DFT results

[r2SCAN meta-GGA] Zr3Ti3C2N4 in Pmm2, -2.4% uniaxial strain along [010]: longest center-to-vertex distance in the N coordination polyhedron = 2.315 angstrom, average lateral strain = 0.510 %
[r2SCAN meta-GGA] PbBi2HfO6 in R3 (remark: doubtful: the cell is unstable against strain in DFT): elastic modulus C11 = 134.3 GPa, elastic modulus C12 = 131.0 GPa, elastic modulus C13 = 47.89 GPa, elastic modulus C33 = 72.00 GPa, elastic modulus C44 = 16.83 GPa